With PET-MAD-S 1.6+D3(BJ) (machine-learned potential), we obtain for HgZn4S5 (space group I-4m2) a Hill-averaged shear modulus G_H of 26.43 GPa, a Young's modulus (Voigt–Reuss–Hill average) of 70.78 GPa, a single-crystal elastic constant C11 of 118.2 GPa, a single-crystal elastic constant C12 of 37.47 GPa, a single-crystal elastic constant C13 of 62.45 GPa and a single-crystal elastic constant C33 of 99.47 GPa.

Calculations on AuZnGe (space group F-43m) with SevenNet-l3i5 (machine-learned potential) yield a Hill-averaged shear modulus G_H of 2.76 GPa, a Young's modulus (Voigt–Reuss–Hill average) of 8.18 GPa, a single-crystal elastic constant C11 of 81.92 GPa, a single-crystal elastic constant C12 of 79.27 GPa, a single-crystal elastic constant C44 of 4.48 GPa and a polycrystalline Poisson's ratio ν (Hill average) of 0.483.

With PET-MAD-S 1.6 (machine-learned potential), we obtain for BaAu3B2 (space group P6/mmm) a Hill-averaged shear modulus G_H of 32.65 GPa, a Young's modulus (Voigt–Reuss–Hill average) of 89.75 GPa, a single-crystal elastic constant C11 of 170.5 GPa, a single-crystal elastic constant C12 of 99.29 GPa, a single-crystal elastic constant C13 of 89.03 GPa and a single-crystal elastic constant C33 of 177.4 GPa.

Calculations on RbAuS2 (space group P4/mbm, No. 127) with SevenNet-l3i5 (machine-learned potential) yield a Hill-averaged shear modulus G_H of 8.40 GPa, a Young's modulus (Voigt–Reuss–Hill average) of 22.33 GPa, a single-crystal elastic constant C11 of 28.50 GPa, a single-crystal elastic constant C12 of 14.60 GPa, a single-crystal elastic constant C13 of 11.50 GPa and a single-crystal elastic constant C33 of 76.99 GPa.